First-principles data

1. a Si dangling bond (backed by two Si and one O) near the interface of SiO2 on Si(001) under 1.5% biaxial tension, 0.7 Å into the Si from interface 2, total charge 0, reaction: Si• + H2 → Si-H + H: r2SCAN (remark: one path at one site in one model; the released atom ends up bonded, not free; only H's modes are counted; the same calculation in HSE06 missed its lab check) ZPE(TS) − ZPE(initial state), H isotope -0.130 eV, change in forward barrier height due to zero-point energy, deuterated -0.092 eV, zero-point contribution to the barrier of the back reaction with hydrogen -0.154 eV, ΔZPE‡_rev (D) -0.109 eV, reaction-energy shift from zero-point motion for ¹H 0.025 eV, ΔE_ZPE (reaction, D) 0.017 eV
2. C dangling bond back-bonded to three Si atoms near the interface of SiO2 on the polar (0001) and (000-1) faces of 4H-SiC, 0.8 Å into the 4H-SiC from interface 2, the C face, (000-1), of 4H-SiC against SiO2, total charge 0, reaction: C• + H2 → C-H + H: r2SCAN (remark: one path at one site in one model; the products have a lower arrangement; only H's modes are counted; the same calculation in HSE06 missed its lab check) ZPE(TS) − ZPE(initial state), H isotope -0.108 eV, change in forward barrier height due to zero-point energy, deuterated -0.076 eV, zero-point contribution to the barrier of the back reaction with hydrogen -0.067 eV, ΔZPE‡_rev (D) -0.048 eV, reaction-energy shift from zero-point motion for ¹H -0.040 eV, ΔE_ZPE (reaction, D) -0.029 eV
3. O vacancy near the amorphous SiO2/amorphous InGaZnO4 interface, 5.9 Å into the amorphous SiO2 from interface 2, total charge 0, reaction: Si-Si + HF → Si-F + H-Si: r2SCAN (remark: one path at one site in one model; may include a change elsewhere in the stack; the reactants have a lower arrangement; only H's modes are counted; not checked against measurements) ZPE(TS) − ZPE(initial state), H isotope -0.136 eV, change in forward barrier height due to zero-point energy, deuterated -0.096 eV, zero-point contribution to the barrier of the back reaction with hydrogen -0.105 eV, ΔZPE‡_rev (D) -0.074 eV, reaction-energy shift from zero-point motion for ¹H -0.031 eV, ΔE_ZPE (reaction, D) -0.022 eV